{"formula": "fluorite-type AuGa2", "xc": "r2SCAN", "density of states within about 0.2 eV of the Fermi energy [states/eV per atom]": 0.293, "average v_F [10⁵ m/s]": 11.62}
{"formula": "Ta2Co", "sg": "No. 140", "xc": "r2SCAN", "density of states within about 0.2 eV of the Fermi energy [states/eV per atom]": 0.836, "Drude plasma energy ħω_p averaged over directions [eV]": 3.707, "intraband plasma energy for polarisation parallel to the basal plane [eV]": 3.772, "Drude plasma frequency for light polarized along c [eV]": 3.574, "directionally averaged resistivity–mean free path product [10⁻¹⁶ Ω m²]": 12.29, "(ρλ)_ab [10⁻¹⁶ Ω m²]": 12.11}